Computed values

Compound	Space group	System	Functional	Result
GeIn$_{3}$SbSe$_{7}$	P3m1, no. 156	ε$_{biax}$ = -2.25% in the (0001) plane	rVV10	energy relative to the unstrained structure 8.364 meV per atom; mean in-plane normal stress in the tension-positive convention -2.273 GPa
Rb4Ca3CdCl12	Im-3m	-0.75% uniaxial strain along [001]	LDA	energy relative to the unstrained structure 0.450 meV per atom; axial stress under uniaxial loading (tensile positive) -0.552 GPa
Cd3F2Br4	I4/mmm	+2.4% biaxial strain in the (001) plane	r2SCAN	energy relative to the unstrained structure 6.591 meV per atom; mean in-plane normal stress in the tension-positive convention 1.366 GPa
VMo2TaC4	R3m	-4.5% biaxial strain in the (10-10) plane	PET-OMAD-S (machine-learned potential)	energy relative to the unstrained structure 70.83 meV per atom; mean in-plane normal stress in the tension-positive convention -26.21 GPa
α-cristobalite SiO$_{2}$	-	applied [110]–[001] shear of +2.25%	BKS (force field)	energy relative to the unstrained structure 1.491 meV per atom; shear stress component 1.611 GPa
Si$_{2}$GeO$_{6}$	C2, no. 5	ε$_{biax}$ = +0.8% in the (010) plane	PBE	energy relative to the unstrained structure 0.569 meV per atom; mean in-plane normal stress in the tension-positive convention 0.823 GPa
Sr2ZrTiO6	I4/m	+1% uniaxial strain along [001]	PET-MAD-S 1.6 (machine-learned potential)	energy relative to the unstrained structure 1.005 meV per atom; axial stress under uniaxial loading (tensile positive) 2.523 GPa
Hf$_{3}$ZrO$_{8}$	I$\bar{4}$2m, no. 121	ε$_{biax}$ = +1% in the (001) plane	PBE	energy relative to the unstrained structure 3.669 meV per atom; mean in-plane normal stress in the tension-positive convention 5.462 GPa
alpha-Mg	-	biaxially strained by +3% in the (10$\bar{1}$0) plane, cell otherwise fixed	PET-OMAD-S (machine-learned potential)	energy relative to the unstrained structure 9.687 meV per atom; mean in-plane normal stress in the tension-positive convention 2.158 GPa
TaNb$_{3}$As$_{2}$P$_{2}$	Cm, no. 8	ε$_{biax}$ = +0.75% in the (010) plane	PET-OMat-S (machine-learned potential)	energy relative to the unstrained structure 1.593 meV per atom; mean in-plane normal stress in the tension-positive convention 1.942 GPa
Ga$_{2}$Al$_{2}$SnO$_{8}$	C2/m, no. 12	ε_[001] = +3%, uniaxial	PET-OMAD-S (machine-learned potential)	energy relative to the unstrained structure 6.870 meV per atom; axial stress under uniaxial loading (tensile positive) 6.598 GPa
RbLiF2	C2/c	-1% uniaxial strain along [100]	PBEsol	energy relative to the unstrained structure 0.254 meV per atom; axial stress under uniaxial loading (tensile positive) -0.517 GPa
MgZnSiO$_{4}$	C2/m, no. 12	uniaxial [010] strain of -3%, laterally clamped	CHGNet 0.3.0 (machine-learned potential)	energy relative to the unstrained structure 4.857 meV per atom; axial stress under uniaxial loading (tensile positive) -5.128 GPa
TaNbC	P3m1, no. 156	biaxially strained by +1.5% in the (0001) plane, cell otherwise fixed	PET-MAD-S 1.6 (machine-learned potential)	energy relative to the unstrained structure 10.22 meV per atom; mean in-plane normal stress in the tension-positive convention 7.562 GPa
Pb$_{2}$HfSnO$_{6}$	P4mm, no. 99	ε$_{biax}$ = -0.5% in the (001) plane	PBEsol	energy relative to the unstrained structure 0.706 meV per atom; mean in-plane normal stress in the tension-positive convention -1.371 GPa
Mo$_{4}$S$_{3}$Te$_{5}$	Pm, no. 6	ε$_{biax}$ = +1.5% in the (001) plane	PET-OMAD-S+D3(BJ) (machine-learned potential)	energy relative to the unstrained structure 5.683 meV per atom; mean in-plane normal stress in the tension-positive convention 2.848 GPa
B2NP	R3m	+2% biaxial strain in the (0001) plane, other dimensions held	PBE	energy relative to the unstrained structure 10.90 meV per atom; mean in-plane normal stress in the tension-positive convention 9.597 GPa
stannite Cu$_{2}$HgGeS$_{4}$	-	ε$_{biax}$ = +1% in the (001) plane	r2SCAN	energy relative to the unstrained structure 0.922 meV per atom; mean in-plane normal stress in the tension-positive convention 0.814 GPa
Fe$_{6}$PtPd	P4/mmm, no. 123	applied [100]–[001] shear of +2.4%	PET-OMat-S (machine-learned potential)	energy relative to the unstrained structure 1.615 meV per atom; shear stress component 1.673 GPa
Fe$_{2}$PdNi	P4/mmm, no. 123	ε$_{biax}$ = +3% in the (001) plane	EAM (force field)	energy relative to the unstrained structure 5.443 meV per atom; mean in-plane normal stress in the tension-positive convention 1.695 GPa
In$_{2}$Ga$_{2}$P$_{3}$Sb	Amm2, no. 38	ε_[100] = -2.4%, uniaxial	PBE+D4	energy relative to the unstrained structure 4.377 meV per atom; axial stress under uniaxial loading (tensile positive) -2.333 GPa
In$_{7}$NP$_{6}$	Imm2, no. 44	applied [010]–[001] shear of +2.4%	PET-MAD-S 1.6+D3(BJ) (machine-learned potential)	energy relative to the unstrained structure 2.140 meV per atom; shear stress component 1.163 GPa
LaAgSb2	P4/nmm	+2.4% biaxial strain in the (100) plane	PET-OMAD-S (machine-learned potential)	energy relative to the unstrained structure 8.433 meV per atom; mean in-plane normal stress in the tension-positive convention 2.317 GPa
InAlN$_{2}$	Cm, no. 8	ε$_{biax}$ = +0.8% in the (001) plane	MACE-MPA-0 (machine-learned potential)	energy relative to the unstrained structure 1.214 meV per atom; mean in-plane normal stress in the tension-positive convention 1.840 GPa